* Ru(0001) with 4.0 O per nm² on its terrace, etch step *RuO3 + *O → RuO4(g) (the Ru is an adatom, and takes O from the terrace), 1.01 nm² cell: RPBE//r²SCAN+rVV10 (remark: not checked against measurements; a lower path may exist; a structure isn't fully relaxed; other bonds change too; the saddle may be that of another motion) activation barrier 1.16 eV, reverse barrier (from an intermediate) 0.12 eV
* Si$_{2}$H$_{6}$ adsorbed on Si-terminated PtSi(011) (axes b < a < c) precovered with 5.1 F per nm², 1.58 nm² cell: rev-vdW-DF2 (remark: it may split as it lands) longest Si-H bond length within the adsorbate 1.56 Å, Si-Si bond length within the adsorbate 2.35 Å
* Rh in Fm-3m, adsorbed atomic N on the (111) surface, unreconstructed, with the B step (close-packed, with a triangular microfacet), on the vicinal (332) surface with terraces 12.3 Å wide, one N per 8.0 Å of step, with N in the terrace's middle, in an fcc hollow, bonded to 3 Rh of the terrace: GGA-PBEsol height above the unrelaxed terrace 1.11 Å, shortest N-Rh distance 1.89 Å
* a free-standing (001) film of 6 cation layers cut from polar orthorhombic (Pca21) ZrO2, polar axis c, 1×2 cell, with 2 × (OH⁻ added on the positive face and H⁺ added on the negative face), doped with 1 Zn for Zr and 1 O vacancy per 53 Å² cell, dopants in the outermost cation layer at the polarization's positive face: LDA on r²SCAN+rVV10 geometries (remark: the same calculation in r2SCAN+rVV10 missed its lab check; the doped film is only metastable; the doped film is only metastable with the dopants in the middle; includes a rearrangement of a face with the dopants in the middle) segregation energy from the film's middle (negative if favorable) -0.351 eV per Zn
* polar orthorhombic (Pca21) Hf0.75Zr0.25O2 with Sc on 12.5% of the cation sites and compensating vacancies on 3.12% of the O sites, stress-free, one quasi-random Hf21Zr7Sc4O62 cell: HSE (remark: not checked against measurements) lattice constant a 5.222 Å, lattice constant b 5.043 Å, lattice constant c 5.085 Å
* indium zinc oxide (amorphous, 5 In per 1 Zn), In atom (bonded to 5 O and 1 H; to 6 O without the defect; 2.05 Å from the defect) at an O vacancy holding two H (charge 0; as two H on metals; the missing O was bonded to 3 In; nearest metals In at 2.0 Å, In at 2.1 Å, In at 2.2 Å, In at 3.3 Å and Zn at 3.3 Å): r²SCAN (remark: such values missed their lab check, which had only other elements; a learned potential made the glass) quadrupole coupling C_Q of ¹¹⁵In -168 MHz, field-gradient asymmetry η 0.49
* Au adatom defect in free-standing monolayer BiOCl: HSE most stable charge with Fermi level in mid gap 1 e, highest stable charge 1 e, lowest stable charge -1 e
* second transition state in the aqueous cleavage of the Si-C bond of SiF3-C≡CH (a cluster model of a low-k film, as made or after a plasma) by acid hydrolysis with H3O⁺, 3 further explicit waters, etchant at 1 mol/L, associative path; at this point: Si-C breaks and H transfer: B3LYP-D4/C-PCM Si-C distance (bond to the leaving group) 2.081 Å, magnitude of the imaginary frequency 578 cm-1
* H_i in a-In-Sn-Zn-O (In:Sn:Zn = 3:1:2), mean over sites: HSE (remark: a learned potential made the glass; not checked against measurements; leaves out levels buried in the valence band, so may be too shallow; some of its traps are shallow in r2SCAN, and may ionise in a larger cell) filled Kohn-Sham defect level relative to the conduction band minimum (charge -1, as a hydroxyl beside two trapped electrons) -0.71 eV
* HCHO(ads) → HCO(ads) + H(ads) on Mo(110) at a Cl precoverage of 8.9 nm⁻², 1.12 nm² cell: RPBE//rev-vdW-DF2 (remark: not checked against measurements; the layer rearranges into a higher form than its reference, and a lower one may exist) reaction energy (each species adsorbed separately) 0.04 eV
* indium gallium oxide (amorphous, 1 In per 1 Ga), O atom (bonded to 1 In and 2 Ga; to 2 In and 1 Ga without the defect; 3.24 Å from the defect) at interstitial H (charge +1; as a hydroxyl; nearest metals Ga at 2.5 Å, In at 2.6 Å, Ga at 2.6 Å, Ga at 2.7 Å and In at 2.8 Å): LAK on r²SCAN geometries (remark: such values missed their lab check; a learned potential made the glass; includes a lasting rearrangement of the glass) quadrupole coupling C_Q of ¹⁷O 4.74 MHz
* TaN in P-62m, P trapped at a vacancy of Ta, the lowest of the inequivalent Ta sites, P next to 3 N, including the vacancy's formation, P taken from P2 gas, removed Ta referred to the pure element: RPBE on rescaled r²SCAN geometries (remark: not checked against measurements) solution energy (without zero-point energy) 3.26 eV, solution energy (with zero-point energy from r2SCAN) 3.31 eV
* cubic In$_{2}$O$_{3}$, Au replacing In, charge +1, spin 1/2, on the In site with 6 O at a mean 2.18 Å, about Ci symmetry, nucleus: In with 6 O at 2.12 to 2.27 Å, 3.38 Å from the atom with the most spin, mean of 2 alike: HSE (remark: this charge is never the stable one) net spin on the atom (in its Voronoi cell) -0.001 electrons, net s spin on the atom (in its PAW sphere) -0.002 electrons, net p spin on the atom (in its PAW sphere) -0.001 electrons
* anatase TiO$_{2}$, Ni replacing Ti, charge +1, spin 1/2, about Cs symmetry, nucleus: Ti with 6 O at 1.81 to 2.17 Å, 2.17 Å from the atom with the most spin: PBEsol on HSE06 geometries (remark: a lower, rearranged state exists) net spin on the atom (in its Voronoi cell) -0.013 electrons
* H-covered Ge(110), reaction SiH3CH3(g) + H* → SiH2CH3* + H2(g) (exchange with a surface group; the two bonds swap partners) at a surface Ge atom, 1.36 nm² cell: rev-vdW-DF2//r²SCAN+rVV10 (remark: not checked against measurements) activation barrier (from the adsorbed state) 2.13 eV, transition-state energy (relative to the separated reactants) 1.94 eV, reverse barrier (from the adsorbed products) 2.28 eV, overall barrier (largest rise from any state to a later one, desorption included) 2.13 eV
* amorphous multicomponent oxide with In, Ga and Zn cations in a mole ratio of 2:3:1, O atom (bonded to 2 In and 2 Ga; to 1 In and 2 Ga without the defect; 3.08 Å from the defect) at an O vacancy holding one H (charge +1; as H on metal; the missing O was bonded to 2 Ga and 1 Zn; nearest metals Ga at 1.7 Å, Zn at 2.2 Å, Ga at 2.2 Å, Zn at 2.8 Å and Ga at 3.2 Å): r²SCAN (remark: such values missed their lab check; a learned potential made the glass; includes a lasting rearrangement of the glass) quadrupole coupling C_Q of ¹⁷O -2.58 MHz, field-gradient asymmetry η 0.86
* Sc(N(CH$_{3}$)$_{2}$)3 + Al(CH$_{3}$)$_{3}$ → Sc(N(CH$_{3}$)$_{2}$)2(CH$_{3}$) + Al(N(CH$_{3}$)$_{2}$)(CH$_{3}$)$_{2}$ (gas phase): collision-limit rate theory on ωB97M-V//ωB97X-D3(BJ) (remark: not checked against measurements; no saddle was found, and the real rate may be far lower; the pair may be trapped as a complex) log10 of an upper bound on the rate constant in cm³ molecule⁻¹ s⁻¹ (100 °C, high-pressure limit) -11.0, log10 of an upper bound on the rate constant in cm³ molecule⁻¹ s⁻¹ (200 °C, high-pressure limit) -10.6, log10 of an upper bound on the rate constant in cm³ molecule⁻¹ s⁻¹ (300 °C, high-pressure limit) -10.2, log10 of an upper bound on the rate constant in cm³ molecule⁻¹ s⁻¹ (400 °C, high-pressure limit) -10.0
* C-type Y$_{2}$O$_{3}$, Bi replacing Y, charge -3, spin 1/2, on the Y site with 6 O at a mean 2.28 Å, about C1 symmetry, nucleus: O with 3 Y at 2.13 to 2.37 Å and 1 Bi at 2.41 Å, 2.41 Å from the atom with the most spin: r²SCAN on HSE06 geometries (remark: this charge is never the stable one; in a test radical the isotropic part was over 25% off the all-electron value) isotropic ¹⁷O hyperfine coupling a -25.2 MHz, axial ¹⁷O hyperfine coupling b (A∥ = a + 2b) -9.89 MHz
* amorphous InGaZnO4 (cooled at 3 K/ps), O atom (bonded to 2 In and 2 Ga; 3.13 Å from the defect) at interstitial H (charge -1; as H on metal; nearest metals Ga at 1.8 Å, In at 1.9 Å, Ga at 2.6 Å, In at 2.8 Å and Zn at 3.5 Å): r²SCAN (remark: such values missed their lab check; a learned potential made the glass; usually not the lowest form at this charge; includes a lasting rearrangement of the glass) quadrupole coupling C_Q of ¹⁷O -2.06 MHz, field-gradient asymmetry η 0.26
* otherwise H-covered Si(110), band of the umbrella of GeH3 bonded to Ge (mixed with the umbrella of GeH3 bonded to Si; one mode per cell) at the reacting site after the step Ge2H6(g) → GeH3* + GeH3* (at two bonded surface atoms (bare Si and bare Ge)), 1.3 nm² cell: GGA-PBEsol (remark: not checked against measurements; the product may have lower forms) infrared intensity (per cell, field normal to the surface) 5.2 km/mol
* short-circuited capacitor of tetragonal P4mm PbTiO$_{3}$(001) with VN(001) electrodes, 16 cation planes thick, ending in TiO2 below and PbO above, rock-salt VN strained to fit the film, abrupt single-domain model: spin-polarized r²SCAN+rVV10 on geometries relaxed without spin (remark: not checked against measurements; the electrode is strained by up to 5.3%) energy difference between the polarities (polarized up minus down) 0.37 J/m²
* L1₂ Al$_{3}$Sc Σ3 (112)[1$\bar{1}$0] symmetric tilt grain boundary with Mn replacing Sc, 0.61 solute atoms per nm²: GGA-PBEsol (remark: not checked against measurements) segregation energy from the same sort of site in bulk Al3Sc (negative if bound) (most stable site) -0.98 eV
* gaseous GaCl2(OH2), name: aquadichlorogallium: binary-encounter-Bethe (BEB) theory on G0W0 levels//ωB97X-D3(BJ) (remark: not checked against measurements) total electron-impact ionization cross section at 10 eV 0.144 Å², total electron-impact ionization cross section at 12 eV 0.505 Å², total electron-impact ionization cross section at 15 eV 2.28 Å², total electron-impact ionization cross section at 20 eV 5.12 Å², total electron-impact ionization cross section at 30 eV 8.84 Å², total electron-impact ionization cross section at 50 eV 11.8 Å²
* wurtzite AlN in P6$_{3}$mc, hexagonal, Ti-H pair (Ti$_{Al}$–H$_{i}$), net spin 1 μB at charge +1 and 0 μB at charge 0, in a metastable form at charge 0: DD-r²SCAN (remark: one charge is never the lowest (negative U); a lower electronic state was found) mass-weighted displacement ΔQ between the charge states (+1/0) 1.96 amu^½ Å, largest displacement of an atom between the charge states (+1/0) 0.21 Å